DFT results

Task: estimate the mTASK result for Pd3Sc2Y (P4/mmm).
Answer: density of states within about 0.2 eV of the Fermi level 0.540 states/eV per atom

Q: What does LDA give for Cu2GeS2Se (Cc) (remark: doubtful: the gap is so narrow that the bands may be crossed or inverted)?
A: The theoretical band gap is 0.0 eV.

Task: estimate the r2SCAN result for CoCu6Ni (P-6m2).
Answer: volume 11 Å³/atom

Q: What does SG4 give for Ca3F2Sn (Cmcm) (at 0.5 GPa) (remark: doubtful)?
A: The electron effective mass is 0.58 m_e.

Task: estimate the r2SCAN result for ordered Sn0.5Ge0.5Se (R-3m) (uniaxial strain ∥ [11-20]: +3%, transverse dimensions constant).
Answer: energy relative to the unstrained cell 6.542 meV/atom and uniaxial stress, positive in tension 2.882 GPa

Q: What does SevenNet-l3i5 (machine-learned potential) give for La6Pb2Sn (Amm2) (remark: doubtful)?
A: The volume is 35 Å³/atom.

Task: estimate the TPSS result for CaPd8Sn4Sr (I422).
Answer: density of states within about 0.4 eV of the Fermi level 0.418 states/eV per atom

Task: estimate the SevenNet-l3i5+D3(BJ) (machine-learned potential) result for ordered Mg0.2Cd0.8Te (R3m).
Answer: formation energy -0.5 eV/atom

Q: What does rev-vdW-DF2 give for Cl3Sc (Pmmn)?
A: The median energy of the optical transitions is 6.821 eV.

Q: What does HSE06+D3(BJ) give for C10F22 (P-1)?
A: The formation energy is -1.6 eV/atom.

Q: What does PBEsol give for WNi2Si3 (Pmc21)?
A: The volume is 13 Å³/atom.

Task: estimate the PET-MAD-S 1.6 (machine-learned potential) result for LiCu2SbS4 (I-42m).
Answer: elastic constant C44 32.92 GPa, Poisson's ratio (Hill average) 0.318, longitudinal speed of sound in a polycrystal 4.709 km/s, transverse speed of sound in a polycrystal 2.431 km/s and elastic Debye temperature 297.9 K

Q: What does r2SCAN give for kyanite (Al2O5Si) (biaxial ε_∥ = -2.4%, (100) plane)?
A: The hole mass (harmonic mean over directions) is 2.143 m_e, the energy relative to the unstrained cell is 15.78 meV/atom and the mean in-plane stress, positive in tension is -11.40 GPa.

Q: What does HSE06 give for NiPdSn2 (P4mm) (+4.5% (001) biaxial strain, out-of-plane dimension fixed)?
A: The theoretical band gap is 0.0 eV.

Q: What does r2SCAN give for NdRh2Cd (Pmma)?
A: The formation energy is -0.5 eV/atom.

Q: What does EAM (force field) give for Co3Fe3Pt4 (P3m1)?
A: The bulk modulus is 200 GPa.

Q: What does PBEsol give for Ca2InPt2 (C2/c) (biaxial ε_∥ = +0.5%, (100) plane)?
A: The volume is 22 Å³/atom.

Q: What does r2SCANh give for Nb3TeI7 (P3m1) (+1.6% uniaxial strain along [11-20], other dimensions held)?
A: The theoretical band gap is 1.2 eV.

Q: What does B3LYP give for AuCl3Mg (R-3) (cell parameters taken from MgAgCl3)?
A: The theoretical band gap is 4.0 eV.

Q: What does SOGGA give for AsRh4Sb3Ti4 (P-43m) (remark: without LO-TO splitting)?
A: The highest zone-center phonon is 280 cm-1.

Q: What does r2SCAN give for Au8Fe3 (C2/m) (nonmagnetic calculation)?
A: The energy relative to the ferromagnetic start is 1963 meV per Fe atom.

Q: What does r2SCAN give for AlAsNSb (P3m1) (cell parameters taken from InAlNSb)?
A: The theoretical band gap is 0.0 eV.

Q: What does MACE-MPA-0 (machine-learned potential) give for Ag2SeSnTe3Zn (Cm)?
A: The bulk modulus is 37 GPa.

Task: estimate the PET-OMat-S (machine-learned potential) result for Co2Cr2Nb3V (Fmm2).
Answer: volume 14 Å³/atom